ordered InP0.5As0.5 (space group P-4m2), +1% biaxial strain in the (001) plane | HSE06 hybrid DFT | calculated band gap: 1.03 eV
Y3In5N8 (space group Cmm2) | PW91 (remark: doubtful: it includes the strain energy of another functional's geometry) | energy of formation: -0.65 eV/atom
LaLi2ScO4 (space group C2/m), at 10 GPa | SevenNet-l3i5 (machine-learned potential) | volume: 11.2 Å³/atom
Cs2Ga2SO3 (space group R-3m) | PW91 | mean electron mass: 0.22 m_e